DFT results

diamond cubic Si (Fd-3m), F on Si's site, charge +1, F relaxed off the site, no free-carrier scattering, 1e20 defects/cm³ by HSE06 (partly with r²SCAN force constants) + T-matrix and Boltzmann transport (remark: the same calculation in r2SCAN missed its lab check on dopants that give free carriers; from a small supercell, whose images affect the defect strongly; rough, as an atom is too loosely held to be harmonic; rough, as it relaxed to another structure than r2SCAN's; that move may be an artifact of one k-point; rough, as its distortion may be an artifact of one k-point) => average phonon-defect relaxation rate 1/τ at 1 THz, force-constant change only 100 ns⁻¹, average phonon-defect relaxation rate 1/τ at 1.5 THz, force-constant change only 60 ns⁻¹, average phonon-defect relaxation rate 1/τ at 2 THz, force-constant change only 140 ns⁻¹, average phonon-defect relaxation rate 1/τ at 3 THz, force-constant change only 140 ns⁻¹, average phonon-defect relaxation rate 1/τ at 4 THz, force-constant change only 180 ns⁻¹, average phonon-defect relaxation rate 1/τ at 6 THz, force-constant change only 170 ns⁻¹
diamond-cubic Ge (Fd-3m), Se on Ge's site, neutral, 1e20 defects/cm³ by r²SCAN + T-matrix and Boltzmann transport (remark: this method missed its lab check; rough, as its electronic state depends on the k-points; sensitive to a small gap between the defect's levels) => average phonon-defect relaxation rate 1/τ at 0.5 THz, force-constant change only 0.11 ns⁻¹, average phonon-defect relaxation rate 1/τ at 1 THz, force-constant change only 2.1 ns⁻¹, average phonon-defect relaxation rate 1/τ at 1.5 THz, force-constant change only 19 ns⁻¹, average phonon-defect relaxation rate 1/τ at 2 THz, force-constant change only 67 ns⁻¹, average phonon-defect relaxation rate 1/τ at 3 THz, force-constant change only 34 ns⁻¹, average phonon-defect relaxation rate 1/τ at 4 THz, force-constant change only 23 ns⁻¹